Simulation summary

## BiSb3SeTe5 [Cm]
SevenNet-0+D3(BJ) (machine-learned potential) results
remark: without LO-TO splitting
highest optical phonon frequency at Γ: 168 cm-1

## ordered CdS0.5Se0.5 [P-4m2]
GGA-PBEsol results
volume per atom: 26.5 Å³ per atom